First-principles data

With rSCAN, we obtain for the (0001) hexagonal-diamond germanium surface (film thickness: 6.7 Å, termination: H) (remark: doubtful: it includes the strain energy of another functional's geometry) a surface formation energy with respect to the bulk and H2 molecules of 0.253 J m-2.